crystal  symmetry  case  theory  remark  result
surface obtained from bare monoclinic HfO$_{2}$($\bar{1}$11) by removing 5.3 O per nm² and filling the vacated sites with S  -  1.31 nm² cell  HSE06//r²SCAN+rVV10  -  vacuum level shift relative to the unmodified surface, referenced to the electrostatic potential deep in the slab 1.47 eV
adsorbate-free Ir (111) facet  -  W atom (in C4O4W; bonded to 4 C, and to 3 Ir of the surface) of the adsorbed product of the step W(CO)5* → W(CO)4* + CO* (earlier: W(CO)6 dissociates at its bond to CO), coverage 0.98 per nm²  r²SCAN on r²SCAN+rVV10 geometries  the product may have lower forms  ground-state QTAIM charge of W 1.47 e; Bader charge of W with the core hole (hole charge included) 1.09 e; gain in QTAIM electron population of the adsorbate due to the core hole (exaggerates the charge transfer) 1.04
Ag at the Σ27 (115)[1-10] symmetric tilt grain boundary in fcc Cu  -  1.0 solute atoms per nm²  RPBE  the same calculation in r2SCAN missed its lab check; may depend on the cell's size  E$_{seg}$ at the most stable site (reference: most stable site in bulk Cu, negative = bound) -0.41 eV
MoOCl$_{4}$ adsorbed on the clean NiAl(110) surface  -  coverage 1.08 per nm², intact  r²SCAN+rVV10  at best metastable, as a reacted form is lower in r2SCAN+rVV10  d$_{min}$(Mo_ads-Ni_surf) 2.61 Å; d$_{min}$(Cl_ads-Al_surf) 2.25 Å; d$_{min}$(O_ads-Al_surf) 1.82 Å; largest Δd(Mo-Cl) on adsorption 0.390 Å; largest Δd(Mo-O) on adsorption 0.153 Å
amorphous Si$_{3}$N$_{4}$ surface with 4.3 NH$_{2}$ nm⁻² and 4.3 NH nm⁻²  -  reaction N-H* + Hf(NMe2)4 → N-Hf(NMe2)3* + HNMe2 (Hf(NMe2)4 = tetrakis(dimethylamido)hafnium) at a full inhibitor layer of butyltrihydroxysilane (bound by Si(nBu)(OH)3 + NH2* → SiC4H11O3* + NH3; 3.4 per nm²), 1.16 nm² cell, gas at 10 Pa  transition-state theory on rev-vdW-DF2//r²SCAN+rVV10  not checked against measurements; from a constrained structure, not a true saddle; its edge-sharing tetrahedra may be unusually reactive; one patch of a glass that a learned potential made; the slab has a lower form; with estimated vibrations  log10 k$_{fwd}$ (k$_{fwd}$ in s⁻¹, adsorbed reactant) at 250 °C -60.1
vanadium trialuminide (Al$_{3}$V)  I4/mmm, No. 139  vanadium antisite on the Al site, the 2b Al site, D022 structure  RPBE + defect scattering theory  not checked against measurements; only the initial slope, as a whole at.% may add far less; it's magnetic in only some functionals  Tr(Δρ$_{0}$)/(3c) (c → 0) 112 μΩ cm per at.%
SiO$_{2}$/Si$_{3}$N$_{4}$ interface model 2  -  Si atom (bonded to 4 N at 1.62 to 2.03 Å; 0.0 Å from the defect's centre; 6.4 Å into the amorphous Si3N4 from the interface) at a Si dangling bond (backed by three N) (charge +1; 6.4 Å into the amorphous Si3N4 from the interface) in a stack  HSE06  one small model of the interface  Si IAO charge (ground state) 1.52 e
interstitial O in the subsurface of Al/Co-terminated CoAl(110)  -  the most weakly bound atom of an adsorbed layer of 10.3 O atoms/nm² (7 per cell), with the others left on the surface, most stable site up to 2.15 Å deep  BEEF-vdW on rescaled rev-vdW-DF2 geometries  the same calculation in rev-vdW-DF2 missed its lab check on pure metals; metastable, as a structure with another adatom moved lies lower; reference state: magnetic, but relaxed without spin  ΔE relative to on-surface O 1.41 eV
amorphous phase of In-Ga-Zn-O with 1:3:6 cation stoichiometry  -  Zn atom (bonded to 5 O; 3.98 Å from the defect) at interstitial H (charge -1; as a hydroxyl; nearest metals Zn at 2.4 Å, Zn at 2.5 Å, Ga at 2.8 Å, Ga at 2.9 Å and Zn at 2.9 Å)  r²SCAN  not checked against measurements; a learned potential made the glass; it may ionize in a larger cell; metals trap two of the electrons, and in HSE06 such forms are almost never as stable as charge +1; without the cell's charged background, about 0.2 eV higher per unit of positive charge; with the core hole its sign may differ  initial-state Zn 1s binding energy relative to the average for zinc in the defect-free film -0.17 eV; initial-state ΔBE(Zn 1s) vs. the same atom without the defect 0.01 eV
CaTiO$_{3}$ (perovskite, 8 f.u. cell, 1 Sc in place of Ti, 1 F in place of O)  -  lowest arrangement found, stress-free, space group P1, pseudocubic axes a ≤ b ≤ c  PBEsol on r²SCAN+rVV10 geometries  not checked against measurements  avg. Sc Born effective charge (BEC, aa component) 5.19 e; site-averaged b-axis Born effective charge of scandium 5.22 e; mean Born effective charge Z*$_{cc}$ of Sc 3.83 e; avg. O Born effective charge (BEC, aa component) -3.02 e; site-averaged b-axis Born effective charge of oxygen -3.02 e; mean Born effective charge Z*$_{cc}$ of O -2.86 e
a-InGaO (In:Ga = 3:1)  -  O atom (bonded to 3 In; to 4 In without the defect; 2.81 Å from the defect) at an O vacancy (charge +2; the missing O was bonded to 3 In; nearest metals In at 2.2 Å, In at 2.3 Å, In at 2.3 Å, In at 3.6 Å and In at 3.6 Å)  r²SCAN  such values missed their lab check; a learned potential made the glass; the sign means little, as η is near 1  NQCC C_Q for ¹⁷O 3.86 MHz; quadrupole asymmetry parameter η 0.90
zinc telluride (ZnTe)  F$\bar{4}$3m, No. 216  Cd_Zn at the (111) intrinsic stacking fault, charge 0  HSE06 on r²SCAN geometries  not checked against measurements  segregation energy at the site closest to the fault plane (negative = bound) -0.018 eV
gaseous GeF2Cl⁺  -  singlet, cation of: chlorodifluorogermyl radical  ωB97X-D3(BJ)  -  Ge partial atomic charge (Hirshfeld) 0.99 e; Hirshfeld partial charge on each fluorine atom -0.09 e; Cl partial atomic charge (Hirshfeld) 0.19 e
NiSi(010) (clean surface, Pnma indexing, b = shortest axis)  -  W atom (bonded to 6 C) of intact adsorbed W(CO)6, coverage 0.89 per nm²  r²SCAN on r²SCAN+rVV10 geometries  the thin slab distorts; the surface is metastable, as it has a lower form; a bond of the surface opens  ground-state QTAIM charge of W 1.54 e; Bader charge of W with the core hole (hole charge included) 1.21 e; gain in QTAIM electron population of the adsorbate due to the core hole (exaggerates the charge transfer) 0.86
Si$_{2}$Cl$_{6}$ adsorbate on a hydroxylated α-Al$_{2}$O$_{3}$(0001) surface with a bridging OH coverage of 15.3 per nm²  -  coverage 0.73 per nm², intact  HSE06-D3//r²SCAN+rVV10  not checked against measurements; partly dissociated, with a bond stretched by over 18%; a bond of the surface opens  E$_{slab}$+ads − E$_{slab}$ − E$_{ads}$,free -1.19 eV
wurtzite-structure AlN with 33.3% of its cation sites occupied by Y  -  stress-free, one quasi-random Al32Y16N48 cell  HSE06  -  static dielectric constant perpendicular to c at fixed strain 10.12; low-frequency dielectric constant for E ∥ c, clamped cell 13.82